{"formula": "sphene (calcium titanium silicate)", "sg": "C2/c", "xc": "DFT-PBE", "ρ [g/cm³]": 3.43, "energy above the lowest-energy combination of other phases [meV atom⁻¹]": -8, "cohesive energy per atom [eV per atom]": 6.46, "experiment": "density = 3.53 g/cm³ (titanite, calculated from X-ray cell)"}
{"formula": "CsKO2", "sg": "Pmn21", "xc": "DFT-r2SCAN", "V/N [A^3/atom]": 24.0}